crystal  symmetry  system  method  remark  energy per atom referenced to the P4/nmm structure [meV/atom]
CoNiCu  I4mm  -  PBEsol+SOC  doubtful: it includes the strain energy of another functional's geometry  54.51
TaPd  Pm-3m  -  EAM (force field)  -  180.8
ZrS  F-43m  -  RPA@r2SCAN  doubtful: it includes the strain energy of another functional's geometry  629.1
ordered InAs0.5Sb0.5  P4/nmm  started as Pmmn  DFT-PBEsol  -  0.00
B2 TiNi  -  -  r2SCAN+rVV10  doubtful  -54.39
Zr2Si  P-62m  -  RPA@r2SCAN  -  -73.77
Ca3Y  P4/mmm  -  hybrid DFT (HSE06)  doubtful: it includes the strain energy of another functional's geometry  56.75
SnTe3  Cmcm  -  hybrid DFT (HSE06)  doubtful: it includes the strain energy of another functional's geometry  3.46
PbO  P63mc  -  optB88-vdW  -  118.9
VCoGe  P63mc  -  RPA@r2SCAN  doubtful: it includes the strain energy of another functional's geometry  -326.5
RuSi  Fm-3m  -  rSCAN  doubtful: it includes the strain energy of another functional's geometry  529.1
CoNi  R-3m  -  DFT (LDA)  doubtful: it includes the strain energy of another functional's geometry  8.95
VPO5  C2/c  -  DFT (LDA)  doubtful: it includes the strain energy of another functional's geometry  21.79
EuSe2  Immm  -  MACE-MPA-0 (machine-learned potential)  -  72.12
HfZrAg  P4/mmm  -  DFT (LDA)  doubtful: it includes the strain energy of another functional's geometry  -0.21